formula; symmetry; method; ρ [g/cm³]; signed distance to the hull of all other phases (positive above) [meV per atom]
black dioptase (CuSiO3); R-3; r²SCAN+U; 2.97; 36